Ta-Ni-Al compound TaNiAl2 (No. 119), (100)-oriented surface, thickness t = 7.5 Å; GGA-PBE; WF: 4.22 eV
palladium cobalt silicide (Pd4Co2Si3) (No. 38), (010)-oriented surface, thickness t = 15.5 Å; GGA-PBEsol; WF: 4.87 eV
aluminum antimonide (AlSb) (No. 166), 2D sheet, 1L; optB88-vdW (remark: doubtful); WF: 4.72 eV; vs lab value: AlSb (zincblende, F-43m): work function 4.86 eV
ThCr2Si2-type LaIr2Si2, (100)-oriented surface, thickness t = 6.2 Å; GGA-PBE; WF: 4.11 eV
Rb-Au-In compound RbAu4In2 (No. 140), (101)-oriented surface, thickness t = 15.1 Å; GGA-PBEsol; WF: 3.51 eV
Co-Ni-Al compound CoNiAl2 (No. 4), (100)-oriented surface, thickness t = 13.7 Å; r²SCAN; WF: 4.61 eV
B2 CoGa, (110)-oriented surface, thickness t = 10.2 Å; GGA-PBE; WF: 4.81 eV
GeC5 (No. 156), (11-20)-oriented surface, thickness t = 6.9 Å; GGA-PBEsol; WF: 5.04 eV